{"compound": "hydroxylated monoclinic HfO2(-111), with 2.3 terminal OH and 2.3 bridging OH per nm²", "system": "HfCl4 adsorbed on a full inhibitor layer of butanethiol (bound by BuSH + OH* → C4H9S* + H2O; 3.8 per nm²), less one molecule per cell,, 1.31 nm² cell", "method": "transition-state theory on ωB97M-V//r²SCAN+rVV10", "remark": "not checked against measurements; with estimated vibrations", "Arrhenius E_des for intact molecular desorption at 250 °C [eV]": 2.13, "lg(k_des/s⁻¹), molecular desorption, T = 150 °C": -7.0, "lg(k_des/s⁻¹), molecular desorption, T = 250 °C": -2.1, "lg(k_des/s⁻¹), molecular desorption, T = 350 °C": 1.2}
{"compound": "bare TiN(100)", "system": "reaction SiH3(NSi2H6) → SiH3* + NSi2H6* at a full inhibitor layer of aniline (bound by aniline → C6H6N* + ½ H2; 4.5 per nm²), less one molecule per cell,, 1.78 nm² cell", "method": "rev-vdW-DF2//r²SCAN+rVV10", "remark": "not checked against measurements; the top may be a constrained point on the way into the layer", "transition-state energy referenced to the reactants at infinite separation [eV]": -0.36, "shift of the transition-state energy by the inhibitor, inhibited less uninhibited surface, each at its best site [eV]": 1.16}